At the r²SCAN level, InCu₂F₈ (space group C2/m) shows a nearest neighbours (Cu–F) of 1.86 Å and a nearest neighbours (In–F) of 2.06 Å.
At the r²SCAN level, V₃TaC (space group Pnma) shows a nearest neighbours (V–C) of 2.18 Å and a nearest neighbours (Ta–C) of 2.39 Å.
According to r2SCAN+rVV10, Cs3CeHo2Te6 (space group C2/m) has a nearest neighbours (Ho–Te) of 3.09 Å, a nearest neighbours (Ce–Te) of 3.19 Å and a nearest neighbours (Cs–Te) of 3.73 Å.
At the r2SCAN+rVV10 level, Ba₃Sb₄O (space group P2₁/c) shows a nearest neighbours (Ba–O) of 2.46 Å and a nearest neighbours (Sb–Sb) of 2.84 Å.
According to r2SCAN+U, V₃CaO₈ (space group C2/m) has a nearest neighbours (V–O) of 1.64 Å and a nearest neighbours (Ca–O) of 2.38 Å.
According to r²SCAN, Cu₂Ca (space group Imma) has a nearest neighbours (Cu–Cu) of 2.49 Å and a nearest neighbours (Ca–Cu) of 2.95 Å.
At the r²SCAN level, LiTiVSe4 (space group Cm) shows a nearest neighbours (Ti–Se) of 2.50 Å, a nearest neighbours (V–Se) of 2.55 Å and a nearest neighbours (Li–Se) of 2.69 Å.
According to r2SCAN+U, nickel trifluoride (space group C2) has a nearest neighbours (Ni–F) of 1.79 Å.
According to r²SCAN, half-Heusler CoVGe has a nearest neighbours (Co–Ge) of 2.37 Å and a nearest neighbours (V–Co) of 2.37 Å.
According to r2SCAN+rVV10, InSb2Te (space group P4/mmm) has a nearest neighbours (In–Sb) of 3.05 Å and a nearest neighbours (Sb–Te) of 3.05 Å.
According to r²SCAN, PtPdLa₄ (space group P4/mcc) has a nearest neighbours (La–Pt) of 3.12 Å and a nearest neighbours (La–Pd) of 3.16 Å.
At the r²SCAN level, PtLi₂P₂ (space group P4/mbm) shows a nearest neighbours (P–P) of 2.20 Å, a nearest neighbours (Pt–P) of 2.34 Å and a nearest neighbours (Li–P) of 2.65 Å.